Calculated properties

## orthorhombic Li₂HfO₃ (lithium hafnate) in Cmmm
WC results
volume per atom: 10.6 Å^3/atom

## Sn2CN4 in Aea2, +2.4% uniaxial strain along [001]
HSE06 hybrid DFT results
theoretical band gap: 2.81 eV

## B3 beryllium selenide
SCAN+rVV10 results
volume per atom: 17.0 Å^3/atom

## tetragonal CaRu₂SiGe in I4mm
optPBE-vdW results
electronic DOS in a window of about ±0.2 eV centered on the Fermi energy: 0.393 states/eV per atom